Simulation summary

amorphous HfO2 with 6.7 OH per nm², Si atom (bonded to 2 H, and to 2 O and 2 Hf of the surface) of intact adsorbed SiH2, coverage 0.84 per nm² / PBEsol ΔSCF on r²SCAN+rVV10 geometries (remark: not checked against measurements; one small patch, and a learned potential made the glass; at best metastable, as a reacted form is lower; a bond of the surface opens) / core-level Si 2p3/2 binding-energy shift (relative to Si bonded to 2 H in gaseous SiH2): -3.38 eV
Ru(0001), with a quarter layer of O in hcp hollows (2×2), Si atom (in CH3ClSi; bonded to C and Cl, and to O and Ru of the surface) of reacted SiMeCl3 (split into CH3ClSi (on O and Ru) and 2 × Cl (on Ru)), coverage 0.99 per nm² / r²SCAN ΔSCF on r²SCAN+rVV10 geometries (remark: not checked against measurements; other products may be lower) / core-level Si 2p3/2 binding-energy shift (relative to Si bonded to C and 3 Cl in gaseous SiMeCl3, after adding the adsorbate-free surface's work function): -3.66 eV / initial-state part of the Si 2p3/2 shift (relative to Si bonded to C and 3 Cl in gaseous SiMeCl3, after adding the adsorbate-free surface's work function): -0.97 eV / final-state (screening) part of the Si 2p3/2 shift (relative to Si bonded to C and 3 Cl in gaseous SiMeCl3, after adding the adsorbate-free surface's work function): -2.69 eV
bare (010) face of beta-Ga2O3, Si atom (in C3H9Si; bonded to 3 C, and to O of the surface) of reacted SiHMe3 (split into C3H9Si (on O) and H (on Ga)), coverage 0.73 per nm² / r²SCAN ΔSCF on r²SCAN+rVV10 geometries (remark: not checked against measurements; the surface is metastable, as it has a lower form; other products may be lower) / core-level Si 2p3/2 binding-energy shift (relative to Si bonded to H and 3 C in gaseous SiHMe3): 0.59 eV / initial-state part of the Si 2p3/2 shift (relative to Si bonded to H and 3 C in gaseous SiHMe3): 1.52 eV / final-state (screening) part of the Si 2p3/2 shift (relative to Si bonded to H and 3 C in gaseous SiHMe3): -0.93 eV
bare Si(100), with buckled dimers (p(2×2)), Si atom (in C4H12NSi; bonded to 2 H and N, and to Si of the surface) of reacted SiH2(NEt2)2 (split into C4H12NSi (on Si) and C4H10N (on Si)), coverage 0.42 per nm² / r²SCAN ΔSCF on r²SCAN+rVV10 geometries (remark: not checked against measurements; other products may be lower) / core-level Si 2p3/2 binding-energy shift (relative to Si bonded to 2 H and 2 N in gaseous SiH2(NEt2)2): 0.04 eV / initial-state part of the Si 2p3/2 shift (relative to Si bonded to 2 H and 2 N in gaseous SiH2(NEt2)2): 2.18 eV / final-state (screening) part of the Si 2p3/2 shift (relative to Si bonded to 2 H and 2 N in gaseous SiH2(NEt2)2): -2.14 eV